Computed values

amorphous Ga-Zn-O with Ga:Zn = 1:1, O atom (neighbours Ga at 1.87 Å (which has 4 O), Ga at 1.88 Å (4 O), Ga at 2.07 Å (5 O)), melt-quench model no. 4, without defects, 1 eV smearing, energy calibration from the experimental ZnO peak position by r2SCAN with a full core hole (remark: not checked against measurements; a learned potential made the glass) → peak cross-section of the O K-edge absorption (the only peak) 1.68 Mb
amorphous In-Ga-Zn oxide (In:Ga:Zn = 1:4:1), O atom (neighbours Ga at 1.85 Å (which has 4 O), Ga at 1.87 Å (4 O), In at 2.28 Å (6 O); 2.49 Å from the defect) at an O vacancy (charge 0; the missing O was bonded to 2 Ga and 1 Zn; nearest metals Ga at 1.6 Å, Zn at 1.7 Å, Ga at 2.2 Å, Ga at 2.6 Å and In at 3.3 Å), 1 eV broadening, energy scale calibrated to ZnO's measured peak by r2SCAN with a full core hole (remark: not checked against measurements; a learned potential made the glass) → peak cross-section of the O K-edge absorption (1st of 3 peaks) 1.32 Mb, peak cross-section of the O K-edge absorption (2nd of 3 peaks) 0.58 Mb, peak cross-section of the O K-edge absorption (3rd of 3 peaks) 0.54 Mb
In2O3 (amorphous), O atom (neighbours In at 2.12 Å (which has 6 O), In at 2.15 Å (6 O), In at 2.21 Å (6 O)), melt-quench model no. 5, without defects, 1 eV smearing, energy calibration from the experimental ZnO peak position by r2SCAN with half a core hole (remark: not checked against measurements; a learned potential made the glass) → peak cross-section of the O K-edge absorption (1st of 2 peaks) 1.38 Mb, peak cross-section of the O K-edge absorption (2nd of 2 peaks) 0.88 Mb
amorphous 2:1:1 indium-gallium-zinc oxide, mean spectrum of 8 random O atoms, melt-quench model no. 7, without defects, 1 eV smearing, energy calibration from the experimental ZnO peak position by LAK with a full core hole on r2SCAN geometries (remark: not checked against measurements; a learned potential made the glass) → peak cross-section of the O K-edge absorption (1st of 2 peaks) 0.89 Mb, peak cross-section of the O K-edge absorption (2nd of 2 peaks) 0.80 Mb
amorphous In-Ga-Zn oxide (In:Ga:Zn = 2:2:1), O atom (neighbours Ga at 1.86 Å (which has 4 O), Ga at 1.88 Å (4 O), In at 2.18 Å (5 O)), defect-free, quenched sample 6, 1 eV broadening, energy scale calibrated to ZnO's measured peak by r2SCAN with a full core hole (remark: not checked against measurements; a learned potential made the glass) → peak cross-section of the O K-edge absorption (1st of 3 peaks) 1.00 Mb, peak cross-section of the O K-edge absorption (2nd of 3 peaks) 1.06 Mb, peak cross-section of the O K-edge absorption (3rd of 3 peaks) 0.38 Mb
amorphous In-Zn oxide (In:Zn = 2:1), O atom (neighbours Zn at 2.17 Å (which has 5 O), In at 2.27 Å (5 O), In at 2.28 Å (5 O), In at 2.30 Å (5 O), In at 2.31 Å (6 O); 2.33 Å from the defect) at an O vacancy (charge 0; the missing O was bonded to 3 In; nearest metals In at 1.7 Å, In at 2.3 Å, In at 2.5 Å, In at 3.0 Å and In at 3.2 Å), 1 eV broadening, energy scale calibrated to ZnO's measured peak by LAK with a full core hole on r2SCAN geometries (remark: not checked against measurements; a learned potential made the glass; the structure isn't a minimum in HSE06) → peak cross-section of the O K-edge absorption (1st of 3 peaks) 0.89 Mb, peak cross-section of the O K-edge absorption (2nd of 3 peaks) 0.65 Mb, peak cross-section of the O K-edge absorption (3rd of 3 peaks) 0.45 Mb
amorphous In-Zn oxide (In:Zn = 1:3), O atom (neighbours Zn at 1.98 Å (which has 4 O), Zn at 1.98 Å (4 O), In at 2.07 Å (5 O), Zn at 2.14 Å (5 O)), defect-free, quenched sample 4, 1 eV broadening, energy scale calibrated to ZnO's measured peak by r2SCAN with a full core hole (remark: not checked against measurements; a learned potential made the glass) → peak cross-section of the O K-edge absorption (1st of 2 peaks) 0.99 Mb, peak cross-section of the O K-edge absorption (2nd of 2 peaks) 0.85 Mb
amorphous In-Ga-O with In:Ga = 1:5, O atom (neighbours Ga at 1.83 Å (which has 4 O), Ga at 1.87 Å (4 O), Ga at 1.87 Å (4 O)), melt-quench model no. 8, without defects, 1 eV smearing, energy calibration from the experimental ZnO peak position by r2SCAN with half a core hole (remark: not checked against measurements; a learned potential made the glass) → peak cross-section of the O K-edge absorption (the only peak) 1.20 Mb
amorphous In-Zn-O with In:Zn = 1:5, O atom (neighbours Zn at 1.94 Å (which has 4 O), Zn at 1.95 Å (4 O), In at 2.11 Å (5 O); 3.9 Å from the defect) at an O vacancy (charge 0; the missing O was bonded to 1 In and 3 Zn; nearest metals Zn at 1.6 Å, Zn at 2.1 Å, Zn at 2.3 Å, In at 2.6 Å and Zn at 3.3 Å), broadening = 1 eV, energy calibrated to expt. ZnO peak by r2SCAN with a full core hole (remark: not checked against measurements; a learned potential made the glass) → peak cross-section of the O K-edge absorption (1st of 3 peaks) 0.85 Mb, peak cross-section of the O K-edge absorption (2nd of 3 peaks) 0.83 Mb, peak cross-section of the O K-edge absorption (3rd of 3 peaks) 0.37 Mb
reduced-density amorphous InGaZnO4 (ρ = 4.75 g cm⁻³), O atom (neighbours Ga at 1.84 Å (which has 4 O), In at 2.09 Å (4 O), In at 2.14 Å (5 O); 2.75 Å from the defect) at an O vacancy (charge +2; the missing O was bonded to 2 In and 1 Ga; nearest metals In at 2.1 Å, In at 2.3 Å, Ga at 2.7 Å, Ga at 3.3 Å and Ga at 3.9 Å), broadening = 1 eV, energy calibrated to expt. ZnO peak by r2SCAN with half a core hole (remark: not checked against measurements; a learned potential made the glass) → peak cross-section of the O K-edge absorption (1st of 3 peaks) 0.76 Mb, peak cross-section of the O K-edge absorption (2nd of 3 peaks) 1.03 Mb, peak cross-section of the O K-edge absorption (3rd of 3 peaks) 0.47 Mb
amorphous 1:3:6 indium-gallium-zinc oxide, O atom (neighbours Ga at 1.87 Å (which has 4 O), Zn at 1.96 Å (4 O), Zn at 2.03 Å (4 O), Zn at 2.04 Å (4 O)), melt-quench model no. 7, without defects, 1 eV smearing, energy calibration from the experimental ZnO peak position by LAK with a full core hole on r2SCAN geometries (remark: not checked against measurements; a learned potential made the glass) → peak cross-section of the O K-edge absorption (1st of 4 peaks) 1.01 Mb, peak cross-section of the O K-edge absorption (2nd of 4 peaks) 1.08 Mb, peak cross-section of the O K-edge absorption (3rd of 4 peaks) 0.48 Mb, peak cross-section of the O K-edge absorption (4th of 4 peaks) 0.43 Mb
amorphous In-Zn-O with In:Zn = 1:2, O atom (neighbours Zn at 2.03 Å (which has 4 O), Zn at 2.06 Å (4 O), Zn at 2.11 Å (5 O), In at 2.38 Å (6 O)), melt-quench model no. 1, without defects, 1 eV smearing, energy calibration from the experimental ZnO peak position by r2SCAN with half a core hole (remark: not checked against measurements; a learned potential made the glass) → peak cross-section of the O K-edge absorption (1st of 3 peaks) 1.36 Mb, peak cross-section of the O K-edge absorption (2nd of 3 peaks) 1.03 Mb, peak cross-section of the O K-edge absorption (3rd of 3 peaks) 0.41 Mb
amorphous 3:1:1 indium-gallium-zinc oxide, O atom (neighbours Ga at 1.86 Å (which has 4 O), In at 2.03 Å (4 O), Zn at 2.07 Å (4 O); 2.88 Å from the defect) at an O vacancy (charge +2; the missing O was bonded to 4 In; nearest metals In at 2.2 Å, In at 2.5 Å, In at 2.6 Å, In at 2.7 Å and In at 3.1 Å), broadening = 1 eV, energy calibrated to expt. ZnO peak by r2SCAN with half a core hole (remark: not checked against measurements; a learned potential made the glass) → peak cross-section of the O K-edge absorption (1st of 3 peaks) 1.34 Mb, peak cross-section of the O K-edge absorption (2nd of 3 peaks) 0.71 Mb, peak cross-section of the O K-edge absorption (3rd of 3 peaks) 0.62 Mb
amorphous In-Ga-Zn oxide (In:Ga:Zn = 3:2:1), O atom (neighbours In at 2.08 Å (which has 5 O), In at 2.12 Å (6 O), In at 2.15 Å (6 O), In at 2.18 Å (6 O)), defect-free, quenched sample 8, 1 eV broadening, energy scale calibrated to ZnO's measured peak by LAK with a full core hole on r2SCAN geometries (remark: not checked against measurements; a learned potential made the glass) → peak cross-section of the O K-edge absorption (1st of 4 peaks) 0.90 Mb, peak cross-section of the O K-edge absorption (2nd of 4 peaks) 0.81 Mb, peak cross-section of the O K-edge absorption (3rd of 4 peaks) 0.82 Mb, peak cross-section of the O K-edge absorption (4th of 4 peaks) 0.46 Mb
amorphous 1:2:1 indium-gallium-zinc oxide, O atom (neighbours In at 2.10 Å (which has 5 O), In at 2.14 Å (6 O), In at 2.19 Å (6 O), In at 2.23 Å (6 O)), melt-quench model no. 5, without defects, 1 eV smearing, energy calibration from the experimental ZnO peak position by LAK with a full core hole on r2SCAN geometries (remark: not checked against measurements; a learned potential made the glass) → peak cross-section of the O K-edge absorption (1st of 3 peaks) 1.30 Mb, peak cross-section of the O K-edge absorption (2nd of 3 peaks) 0.55 Mb, peak cross-section of the O K-edge absorption (3rd of 3 peaks) 0.77 Mb
amorphous In-Zn-O with In:Zn = 5:1, O atom (of a hydroxyl; neighbours In at 2.22 Å (which has 5 O), In at 2.26 Å (5 O), In at 2.27 Å (6 O); H at 1.002 Å; 1.0 Å from the defect) at interstitial H (charge +1; as a hydroxyl; nearest metals In at 2.5 Å, In at 2.6 Å, In at 2.7 Å, In at 2.8 Å and Zn at 2.9 Å), broadening = 1 eV, energy calibrated to expt. ZnO peak by r2SCAN with a full core hole (remark: not checked against measurements; a learned potential made the glass) → peak cross-section of the O K-edge absorption (1st of 3 peaks) 0.69 Mb, peak cross-section of the O K-edge absorption (2nd of 3 peaks) 1.19 Mb, peak cross-section of the O K-edge absorption (3rd of 3 peaks) 0.35 Mb